Formula, Case, Functional, Closest nonbonded H···H contact between adsorbate and surface [angstrom]
"tBuNH2 adsorbed on Si(100)-(2×1), with one H on each dimer atom", "coverage 0.85 per nm², intact", r2SCAN+rVV10, 2.30